Crystal; Space group; Case; Method; Remark; Result
AgGaSeS; Cc; (11-1) surface plane; r²SCAN+rVV10; -; surface energy 0.54 J/m^2
2H-LiNbSe2; P63/mmc; -; HSE06 hybrid DFT; -; theoretical Eg^dir 1.70 eV
CsPd2Sb; P63/mmc; -; r²SCAN+rVV10, for the best-conducting or the mean polarisation; above a zero of ε1 at 3.17 eV that is too damped to count; lowest plasmon energy (best-conducting or mean polarization) 12.77 eV
Zn2SiSe4; I-4; temperature: 300; Boltzmann equation in r²SCAN+rVV10; -; "average lattice thermal conductivity at 300 K from the Boltzmann transport equation with r2SCAN 7.41 W/(m K); lowest principal lattice thermal conductivity at 300 K from the phonon Boltzmann equation with r2SCAN force constants 6.32 W/(m K); ratio of maximum to minimum directional lattice thermal conductivity at 300 K from the Boltzmann transport equation with the r2SCAN functional 1.26; ⟨Γ/ω⟩ (phonon BTE, r2SCAN, 300 K) 0.83 %; relative coherence contribution to the lattice thermal conductivity at 300 K (BTE, r2SCAN) 0.88 %"
Sc2ZnSi2; C2/m; -; r2SCAN meta-GGA; -; total magnetic moment per atom 0.00 μB per atom
Hf6NiSn2; P-62m; (11-20) surface, no spin; r2SCAN meta-GGA; -; surface energy 1.82 J/m^2
BaMg2Bi2; P-3m1; -; r²SCAN+rVV10; -; total magnetic moment per atom 0.00 μB per atom
Zn3SeS2; Cc; temperature: 300; Boltzmann equation in PBEsol; -; "average lattice thermal conductivity at 300 K from the Boltzmann transport equation (PBEsol) 17.48 W/(m K); smallest principal value of the PBEsol BTE lattice thermal conductivity tensor at 300 K 15.93 W/(m K); κL,max/κL,min at 300 K from the PBEsol phonon BTE 1.18; mean relative phonon linewidth at 300 K (BTE, PBEsol) 1.36 %"